First-principles data

N solute atom at the Σ3 (112) symmetric tilt grain boundary about [1$\bar{1}$0] in fcc Cu, 1 solute atom per 0.63 nm²; RPBE (remark: the same calculation in r2SCAN missed its lab check); minimum segregation energy over all sites, relative to an interstitial site in bulk Cu (negative if bound) -0.30 eV